Computed values

Formula; Space group; Case; Method; Remark; Defect formation energy at mid-gap [eV]
Br1 H1 O1 Rb2; P2_1/m, #11; Rb_i, in the growth that favours it most; r²SCAN+rVV10 with HSE06 band edges; -; 0.04
paracostibite (CoSbS); -; Cl_S, in the growth that favours it most; r²SCAN with HSE06 band edges; further charges may be stable; 1.53
Al2 Mg1 S4; R-3m, #166; Mg_Al, in the growth that favours it most; r²SCAN+rVV10 with HSE06 band edges; further charges may be stable; -0.22
Au1 S2 Y1; R-3m, #166; Y_i, in the growth that favours it most; r²SCAN+rVV10 with HSE06 band edges; further charges may be stable; 3.23
ordered AgAlTe0.5S1.5; C2, #5; F_Te, in the growth that favours it most; r²SCAN with HSE06 band edges; -; 1.51
coesite (SiO2); C2/c, #15; V_O, site 8f at 0.23 0.35 0.67, in the growth that favours it most; r²SCAN with HSE06 band edges; further charges may be stable; 1.29
ordered In0.25Ga0.75N; Cm, #8; Sn_In, in equilibrium with the phases into which the crystal would decompose; r²SCAN with HSE06 band edges; -; -0.46
Al2 Ca3 O12 Si3; Ia-3d, #230; V_Al, in the growth that favours it most; r²SCAN with HSE06 band edges; further charges may be stable; 3.17